DFT results

formula	theory	remark	result
β-Al0.25In0.25Ga1.5O3–β-Al0.25Ga1.75O3 heterointerface on β-Ga2O3(010)	a dielectric-dependent hybrid with spin–orbit coupling	this method failed a lab check: barrier for holes	valence-band offset (β-Al0.25In0.25Ga1.5O3 minus β-Al0.25Ga1.75O3) -0.00999 eV
ZnS0.0625Te0.9375–In0.125Al0.875P0.1875Sb0.8125 heterointerface on GaAs0.125Sb0.875(110)	HSE06 with spin–orbit coupling	-	valence-band offset (ZnS0.0625Te0.9375 minus In0.125Al0.875P0.1875Sb0.8125) -0.398 eV; calculated bandgap of ZnS0.0625Te0.9375 1.92 eV; calculated bandgap of In0.125Al0.875P0.1875Sb0.8125 1.36 eV